optB88-vdW predicts that a neutral Ni vacancy (site 2 of 2) in Co2Ni3Al5 (P4/mmm) (40-atom cell) has an electronic density of states near the Fermi level (within about 0.4 eV) of 0.495 states/eV per atom.